Computed values

CoCp(CO)2 adsorbed on dried amorphous SiO2, with strained, exposed Si and 1.4 free OH per nm² (coverage 0.69 per nm², reacted: its Co on 1 Si, 1 of its C on 1 O, inserted into a surface bond, and in the surface 1 Si-O bond opened) was studied in r²SCAN+rVV10 (remark: this method missed its lab check; one small patch, and a learned potential made the glass; the surface is metastable, as it has a lower form; other products may be lower), where its reactive adsorption energy from the gas (negative if exothermic) equals -1.30 eV.

AlMe2Cl adsorbed on bare wurtzite ZnO(10-10) (coverage 0.75 per nm², reacted: split into AlCH3Cl (on O and Zn) and CH3 (on Zn), 1 Al-C bond opened) was studied in RPBE-D3//r²SCAN+rVV10 (remark: not checked against measurements; counts from the monomer, though the vapour can be largely dimers; other products may be lower), where its reactive adsorption energy from the gas (negative if exothermic) equals -3.25 eV.

Hf(NEtMe)4 adsorbed on amorphous Al2O3 with 7.2 OH per nm² (coverage 0.45 per nm², reacted: HfC12H33N4 (with H from the surface, on O)) was studied in RPBE-D3//r²SCAN+rVV10 (remark: not checked against measurements; one small patch, and a learned potential made the glass; the surface is metastable, as it has a lower form; other products may be lower), where its reactive adsorption energy from the gas (negative if exothermic) equals -2.45 eV.

RuO$_{4}$ adsorbed on H-terminated Si(100)-(2×1) with one H per dimer atom (coverage 0.85 per nm², reacted: split into RuO2 (on Si) and 2 × O (on Si), 2 Ru-O bonds opened) was studied in rev-vdW-DF2//r²SCAN+rVV10 (remark: not checked against measurements; other products may be lower), where its reactive adsorption energy from the gas (negative if exothermic) equals -6.11 eV.

atomic N on the (2×1)-reconstructed germanium (100) surface whose dimers each carry one OH and one H, with OH always on the same side of the row (coverage 0.78 per nm², reacted: NH (with H from the surface, on Ge)) was studied in rev-vdW-DF2//r²SCAN+rVV10 (remark: not checked against measurements; other products may be lower), where its reactive adsorption energy from the gas (negative if exothermic) equals -4.20 eV.

hydroxylated monoclinic HfO$_{2}$($\bar{1}$11) (2.3 terminal OH and 2.3 bridging OH per nm²) with adsorbed CF$_{3}$COOH (coverage 0.76 per nm², reacted: split into C2O2F3 (on Hf) and H (on O), 1 O-H bond opened) was studied in r²SCAN+rVV10 (remark: not checked against measurements; other products may be lower), where its reactive adsorption energy from the gas (negative if exothermic) equals -2.66 eV.

Pt(MeCp)Me3 adsorbed on bare Si0.5Ge0.5(100), with buckled dimers (p(2×2)) (coverage 0.82 per nm², reacted: split into PtC8H13 (on Ge and Si) and CH3 (on Si), 4 Pt-C bonds opened) was studied in ωB97M-V//r²SCAN+rVV10 (remark: the same calculation in r2SCAN+rVV10 missed its lab check; one random arrangement of the alloy; other products may be lower), where its reactive adsorption energy from the gas (negative if exothermic) equals -2.73 eV.

Within r²SCAN+rVV10, adsorbed SiH$_{3}$(NiPr$_{2}$) on β-Ga$_{2}$O$_{3}$(010) after fluorination to 2.9 terminal plus 8.7 bridging F per nm² (coverage 0.73 per nm², reacted: split into SiC6H16N (on F) and H (on Ga), 1 Si-H bond opened) (remark: not checked against measurements; the surface is metastable, as it has a lower form; other products may be lower) is found to have a reactive adsorption energy from the gas (negative if exothermic) of -2.06 eV.

PH$_{3}$ on an otherwise clean Ru(0001) surface (coverage 0.99 per nm², reacted: split into P (on Ru) and 3 × H (on Ru), 3 P-H bonds opened) was studied in r²SCAN+rVV10 (remark: this method missed its lab check; other products may be lower), where its reactive adsorption energy from the gas (negative if exothermic) equals -4.32 eV.

HF adsorbed on hydroxylated monoclinic ZrO2(001), with 7.5 bridging OH per nm² (coverage 0.93 per nm², reacted: split into F (on Zr) and H (on O), 1 F-H bond opened) was studied in HSE06-D3//r²SCAN+rVV10 (remark: not checked against measurements; other products may be lower), where its reactive adsorption energy from the gas (negative if exothermic) equals -1.45 eV.